Computed values

* Al3Zr (space group I4/mmm), free-standing 5.38 nm thick (001) film, D023 structure, 37 atomic layers, both faces Al-terminated and cut 2.14 Å above the next Al/Zr layer: RPBE on rescaled r2SCAN geometries (remark: not checked against measurements) excess energy over the bulk crystal (0 K, surplus atoms referred to Al metal) 0.049 eV/atom, excess energy per nominal surface area (0 K, surplus atoms referred to Al metal) 1.20 J/m²
* polar o-ZrO₂ with 6.25% of the cations replaced by La and 1.56% of the O sites left vacant as compensation, biaxially strained (-3%) (111) film, single Zr₃₀La₂O₆₃ SQS, coherent polarization reversal, O-crossing path through Pbcm (cation planes traversed): HSE06 on r2SCAN+rVV10 geometries calculated band gap (at the transition state) 4.67 eV
* fluorinated monoclinic ZrO2(-111), with 18.0 F per nm², reaction Zr* + NH3(g) → Zr(NH3)* at a top Zr atom (originally bonded to 6 F; already out on the surface, 6.4 Å from its lattice site), in a rebuilt form of the surface, 1.33 nm² cell: rev-vdW-DF2//r2SCAN+rVV10 (remark: not checked against measurements; includes a rearrangement of the surface; the surface has many rebuilt forms, and lower ones may exist; the surface is metastable, as it has a lower form) reaction energy of the ligand's uptake -1.05 eV
* the aqueous cleavage of the Al-O bond of Al(OH)2(H2O)-OSi(OH)3 (a cluster model of a silicate of Al) by OH⁻, 3 further explicit waters, etchant at 1 mol/L, hydrolysis: DLPNO-CCSD(T)/CBS//B3LYP-D4 plus ωB97M-V/SMD solvation (remark: this method missed its lab check; includes the metal's uptake of water; the metal may hold too few waters; forms with a further bridge, which can be much lower, were left out) Gibbs energy of the reactant complex relative to the separated reactants (25 °C) -71.0 kJ/mol, Gibbs energy of the transition state relative to the separated reactants (Al-O breaks, 25 °C) -17.0 kJ/mol, Gibbs energy of the product complex relative to the separated reactants (25 °C) -54.7 kJ/mol
* hydrolysis of the V–O bond in the V₂O₅ cluster model VO(OH)₂-OVO(OH)₂ by H2O in aqueous solution, 3 extra explicit H2O, pure water, hydrolysis reaction: PBE0-D3(BJ)/SMD//B3LYP-D4 (remark: this method missed its lab check; the change with temperature is unreliable; the metal has fewer neighbors than in many solids, so may react far more easily than its film; the metal may hold too few waters; ωB97M-V's barriers on metals are below measured ones; forms with a further bridge, which can be much lower, were left out) log10 of the Eyring rate per bond in s⁻¹ (80 °C, in pure water) 2.9, log10 of the Eyring rate per bond in s⁻¹ (160 °C, in pure water) 2.9
* amorphous Si2N2O with 1.7 NH2, 3.4 OH and 3.4 NH per nm², reaction NH2* + H2S → SH* + NH3 (surface group's replacement), cell area 1.18 nm²: r2SCAN+rVV10 (remark: not checked against measurements; a higher saddle may lie on the way; its edge-sharing tetrahedra may be unusually reactive; one patch of a glass that a learned potential made) activation barrier (from the adsorbed state) 0.47 eV, transition-state energy (relative to the separated reactants) 0.05 eV
* aqueous complexation of [Cu(C₃H₄N₂)₂(H₂O)₄]²⁺ by C₃H₄N₂ yielding [Cu(C₃H₄N₂)₃(H₂O)₂]²⁺ + 2 H₂O, ligand, in any protonation state: imidazole: PBE0-D3(BJ)/SMD//B3LYP-D4 with no outer waters (remark: the same calculation in ωB97M-V/SMD missed its lab check; the method's mean absolute error on like measurements is 10.0 log units) log10 of the binding constant at 25 °C 6.5
* (111) facet of CaF₂, ligand transfer F* + TiCl4 → Cl* + TiFCl3, which hands Cl to a top Ca atom (originally bonded to 7 F), 1.52 nm² supercell: HSE06-D3(BJ)//r2SCAN+rVV10 (remark: r2SCAN+rVV10 missed its lab check on barriers; a higher saddle may lie on the way; a more strongly bound state lies off this path) overall barrier (largest rise from any state to a later one, desorption included) 1.23 eV
* 2H-AlN, Pt_Al center, q = +1, S = 2/2, without phonon–carrier scattering, n_def = 1×10²⁰ cm⁻³: r2SCAN + T-matrix and Boltzmann transport (remark: this method missed its lab check on dopants that give free carriers; leaves out scattering by the defect's spin or reorientation) mean phonon-defect scattering rate from the mass change alone (2 THz) 8.6 ns⁻¹, mean phonon-defect scattering rate from the mass change alone (3 THz) 170 ns⁻¹, mean phonon-defect scattering rate from the mass change alone (4 THz) 520 ns⁻¹, mean phonon-defect scattering rate from the mass change alone (6 THz) 85 ns⁻¹, mean phonon-defect scattering rate from the mass change alone (8 THz) 56 ns⁻¹, mean phonon-defect scattering rate from the mass change alone (12 THz) 76 ns⁻¹
* 2H-WS₂, Va_W-Nb_W associate, 2H polytype, at the measured lattice, charge -1, atom: W with 6 S at 2.39 to 2.40 Å, 3.2 Å from the defect: r2SCAN Bader charge of W (ground state) 1.34 e, change in the Bader charge of W (from the perfect crystal) -0.02 e
* interstitial C atom in the vicinity of the a-SiO₂/a-InGaZnO₄ interface, 1.4 Å into amorphous InGaZnO₄ from interface 2, bonded to 1 Ga + 2 O at charge +2 and to 2 O + 1 Zn at charge 0: r2SCAN (remark: one site in one model; shallow levels aren't counted; includes a wider rearrangement of the stack; the defect moves or rebonds away from this site) stable charge with the Fermi level at the VBM of amorphous InGaZnO4 2 e, stable charge with the Fermi level at the CBM of amorphous InGaZnO4 0.00 e
* unsupported 8-cation-layer (101) slab cleaved from ferroelectric o-HfO₂ (Pca21), polar c axis, coverage of 3 HF per 36 Å² on each face: one-shot HSE06 on r2SCAN+rVV10 orbitals and geometries (remark: not checked against measurements; it may have no barrier to the lower form; sensitive to the arrangement of H; only metastable; the k-mesh can miss a band edge) ionisation energy (polarization's positive face) 6.04 eV, electron affinity (polarization's positive face) 1.07 eV
* nitrogen vacancy near the HfO₂/GaN(0001) interface, depth 1.5 Å in the GaN, Ga-polar (0001) face against HfO₂, interface 1: HISS (remark: one site in one model; a metastable level in HSE06; the same calculation in HSE06 missed its lab check) transition level above valence band of GaN (0/-1) 3.17 eV
* non-crystalline Ga-Zn oxide of metal composition Ga:Zn = 1:2, Zn atom (bonded to 4 O at 1.94 to 2.14 Å), quenched sample no. 4, free of defects: r2SCAN (remark: such values missed their lab check; a learned potential made the glass) quadrupole coupling C_Q of ⁶⁷Zn -17.2 MHz, field-gradient asymmetry η 0.82
* hydroxylated α-Al2O3(0001), with 15.3 bridging OH per nm², reaction O-H* + [Cu(iPr-amd)]2 → O-Cu2(iPr-amd)* + HiPr-amd (first ligand exchange; iPr-amd = N,N'-diisopropylacetamidinato), 1.37 nm² cell: transition-state theory on rev-vdW-DF2//r2SCAN+rVV10 (remark: r2SCAN+rVV10 missed its lab check on barriers) log10 of the rate constant of crossing the barrier in s⁻¹ (from the adsorbed state, 100 °C) -7.8, log10 of the rate constant of crossing the barrier in s⁻¹ (from the adsorbed state, 200 °C) -3.5, log10 of the rate constant of crossing the barrier in s⁻¹ (from the adsorbed state, 300 °C) -0.7, log10 of the rate constant of crossing the barrier in s⁻¹ (from the adsorbed state, 400 °C) 1.2
* 4H-SiC, Asᵢ center, using elemental reference phases for the atomic chemical potentials: r2SCAN with HSE06 band edges (remark: a lower state may be missing; the guest may have taken a host atom's site; not checked against measurements) formation energy with Fermi level in mid gap 9.20 eV, most stable charge with Fermi level in mid gap 1 e
* one added water molecule (whole or as two hydroxyls) in amorphous In-Ga oxide (In:Ga = 1:5), mean over sites beside voids, Fermi level at the conduction band minimum, against water vapour: HSE06 (relaxed in HSE06) (remark: a learned potential made the glass; not checked against measurements, and a related check on crystals missed; without dispersion) formation energy (charge 0, as two hydroxyls) -0.69 eV, formation energy (charge 0, as a whole molecule) -0.31 eV
* reactant complex of the gas-phase protolysis MoHCp2I + HI → MoCp2I2 + H2, singlet state: ωB97X-D3(BJ) H-H distance (bond that the reaction forms) 1.64 Å, H-H Mayer bond order (bond that the reaction forms) 0.06
* amorphous In-Zn oxide (In:Zn = 1:5), Zn atom (bonded to 3 O; 3.72 Å from the defect) at an O vacancy (charge 0; the missing O was bonded to 4 Zn; nearest metals Zn at 1.6 Å, Zn at 1.7 Å, Zn at 1.8 Å, Zn at 2.0 Å and Zn at 3.4 Å): r2SCAN (remark: not checked against measurements; a learned potential made the glass; with the core hole its sign may differ) initial-state Zn 1s binding-energy shift (relative to its element's mean in the defect-free film) 1.08 eV, initial-state Zn 1s binding-energy shift (relative to the same atom without the defect) 0.01 eV
* MgAl2O4 spinel (space group Fd-3m), Pd on Mg's site: DD-RSH-CAM lowest stable charge -2 e
* monoclinic ZrO₂ (space group #14), Sr_Zr-Nb_Zr associate, charge 0, spin 1/2, about C1 symmetry, nucleus: Zr with 7 O at 2.03 to 2.48 Å, 2.04 Å from the atom with the most spin: PBEsol on HSE06 geometries (remark: this charge is never the stable one; the isotropic part is numerically unsure by about 3 MHz; the isotropic part lacks core polarization) isotropic ⁹¹Zr hyperfine coupling a 9.84 MHz
* MoO₂F₂ adsorbed on Si-precovered Mo(110) with 10.7 Si atoms per nm², supercell area of 1.12 nm²: r2SCAN+rVV10//rev-vdW-DF2 (remark: the same calculation in rev-vdW-DF2 missed its lab check on clean surfaces; the surface itself rearranges; an adsorbed state may be short-lived; it may split as it lands) change in adsorption energy from the clean surface (positive if weaker) 1.60 eV
* elementary step SiHCl₂* + * → SiCl₂* + H* on Rh(100): harmonic transition-state theory on optB88-vdW//rev-vdW-DF2 (remark: the same calculation in rev-vdW-DF2 missed its lab check on barriers; the saddle is mainly another motion than the bond's breaking) log10 of the forward rate constant in s⁻¹ (200 °C) 11.5, log10 of the forward rate constant in s⁻¹ (300 °C) 11.7, log10 of the forward rate constant in s⁻¹ (400 °C) 11.8, log10 of the backward rate constant in s⁻¹ (300 °C, per site at unit coverages) 4.9
* gaseous AlH3(OMe2), name: (dimethyl ether)trihydridoaluminium: binary-encounter-Bethe (BEB) theory on G0W0 levels//ωB97X-D3(BJ) (remark: not checked against measurements) total electron-impact ionization cross section at 12 eV 0.650 Å², total electron-impact ionization cross section at 15 eV 2.03 Å², total electron-impact ionization cross section at 20 eV 4.76 Å², total electron-impact ionization cross section at 30 eV 8.63 Å², total electron-impact ionization cross section at 50 eV 11.5 Å², total electron-impact ionization cross section at 70 eV 12.0 Å²
* the reaction CH3C(CH2)(CH3)N* → CH3C(CH2)CH3* + N* on Si-terminated Mo3Si(110) precovered with 14.8 Si per nm², 1.35 nm² cell: r2SCAN+rVV10//rev-vdW-DF2 (remark: not checked against measurements; the surface itself rearranges; an adsorbed state may be short-lived; the layer rearranges into a higher form than its reference, and a lower one may exist; the layer rearranges into a lower form than its reference; the layer has a lower arrangement that the search missed) reaction energy (each species adsorbed separately) -0.42 eV
* the reaction SiIN(C(CH3)(NCH(CH3)2))(CH(CH3)2)* → SiN(C(CH3)(NCH(CH3)2))(CH(CH3)2)* + I* on Ni/Si-terminated NiSi(010) (axes b < a < c): optB88-vdW//rev-vdW-DF2 (remark: the same calculation in rev-vdW-DF2 missed its lab check) activation barrier from the adsorbed reactant 0.10 eV
* Ga₇AlAs₈ (space group #216), La_Al center, chemically ordered alloy, elemental reservoirs (Δμ_i = 0 for all species): r2SCAN with HSE06 band edges (remark: not converged with the cell's size; not checked against measurements) formation energy with Fermi level in mid gap 0.57 eV, most stable charge with Fermi level in mid gap 0.00 e
* wurtzite GaN (space group P63mc), Mn on Ga's site next to interstitial F, charge -1, spin 2, about Cs symmetry, nucleus: Ga with 4 N at 1.96 to 2.01 Å and 1 F at 2.04 Å, 3.15 Å from the atom with the most spin, mean of 2 alike: r2SCAN on HSE06 geometries quadrupole coupling eQVzz/h of ⁶⁹Ga 6.47 MHz, net spin on the atom (in its Voronoi cell) 0.005 electrons
* the reaction AlH(CH3)2* → AlH(CH3)* + CH3* on Al/Ir-terminated IrAl(110) precovered with 7.8 Cl per nm², 1.02 nm² cell: rev-vdW-DF2 (remark: this method missed its lab check on clean surfaces' barriers; the saddle has no imaginary mode on a rigid slab; the surface itself rearranges; the layer rearranges into a higher form than its reference, and a lower one may exist; the barrier may be too low, as DFT didn't follow the whole path; any barrier to entering the layer is left out) energy of the transition state relative to the gas-phase reactant -0.99 eV
* (101) surface of α-cristobalite SiO₂ with a single-silanol density of 4.9 nm⁻², etch step (*O)SiF3 + HCl(g) + H2O(g) → *OH + H2O(g) + SiClF3(g) (HCl breaking the last Si-O back bond, with H2O as the proton's relay; once the site has reacted with 2 HF), cell area 1.63 nm²: rev-vdW-DF2//r2SCAN+rVV10 (remark: r2SCAN+rVV10 missed its lab check on barriers; a higher saddle may lie on the way; the saddle covers only a later part of the step; the saddle may be that of another motion) transition-state energy (relative to the separated reactants) 0.00 eV
* amorphous InGaZnO₄ with 6.9 OH/nm², band of the O-H stretch of weakly hydrogen-bonded OH bonded to Ga (one mode per cell) at the reacting site before the step O-H* + O-ZnEt* → (O)2Zn* + C2H6 (earlier: ZnEt2 binds at O-H and loses Et as C2H6), 1.2 nm² surface cell: PBEsol (remark: not checked against measurements; one small patch, and a learned potential made the glass) infrared intensity (per cell, field normal to the surface) 0.1 km/mol
* gas-phase ion-pair formation e⁻ + Se(NH2)(NEt2) → Se(NEt2)⁺ + NH2⁻ + e⁻: B2GP-PLYP-D3(BJ)//ωB97X-D3(BJ) (remark: not checked against measurements) thermochemical threshold energy at 0 K 8.87 eV